First-principles data

Formula & Space group & System & Functional & Remark & d(Si–N) of the most stretched bond at compressive strain ε$_c$ = 16% [Å] & d(Si–N) of the most stretched bond at compressive strain ε$_c$ = 16.2% [Å] & d(Si–N) of the most stretched bond at compressive strain ε$_c$ = 16.5% [Å] & d(Si–N) of the most stretched bond at compressive strain ε$_c$ = 17% [Å] & d(Si–N) of the most stretched bond at compressive strain ε$_c$ = 17.5% [Å] & d(Si–N) of the most stretched bond at compressive strain ε$_c$ = 18% [Å] \\
\hline
silicon nitride (Si$_3$N$_4$) & P6$_3$/m, no. 176 & β-Si3N4-type structure, in compression along [2-1-10], other stresses relaxed & r2SCAN meta-GGA & the structure may change to another form before the highest stress & 1.764 & 1.765 & 1.766 & 1.768 & 1.770 & 1.770 \\